Simulation summary

Compound  Space group  System  Functional  Result
Cu2Sb-type MnAlGe  P4/nmm  (001) surface, 17.5 Å film  DFT (PBEsol)  work function 4.7 eV
HfIn2SiO7  Cm, No. 8  -  DFT (PBEsol)  ΔE_f -2.5 eV atom⁻¹